DFT results

transition-state theory on ωB97M-V//r2SCAN+rVV10 predicts that the etch step (*N)2(*NH)Si(NH2) + HBr(g) → (*N)2(*NH)SiBr + NH3(g) (HBr replacing NH2) on β-Si3N4(0001) with 6.0 × 10^14 cm⁻² NH2 and 6.0 × 10^14 cm⁻² NH (periodic surface cell, 1.50 nm² in area) (remark: r2SCAN+rVV10 missed its lab check on barriers; a higher saddle may lie on the way; the saddle covers only a later part of the step) has a base-10 logarithm of the forward rate constant in s⁻¹ at 25 °C, with the adsorbed state as the initial state of -18.8, a base-10 logarithm of the forward rate constant in s⁻¹ at 250 °C, with the adsorbed state as the initial state of -5.1 and a base-10 logarithm of the forward rate constant in s⁻¹ at 600 °C, with the adsorbed state as the initial state of 2.3.

r2SCAN+rVV10 gives the band of the O-H stretch of hydrogen-bonded OH bonded to Si (one mode per cell) at the reacting site after the step Hf-O-H* + SiMe3(NMe2) → Hf-O-SiMe3* + HNMe2 (earlier: HfCl4 binds at O-H and loses Cl as HCl, then H2O replaces the grafted group's Cl with OH, releasing HCl (three times)) on (101)-oriented alpha-cristobalite SiO2 with 4.9 Q3 Si-OH surface sites per nm² (computational cell 1.6 nm² in area) (remark: not checked against measurements; the product may have lower forms) an IR intensity per cell with the field normal to the surface of 150 km/mol.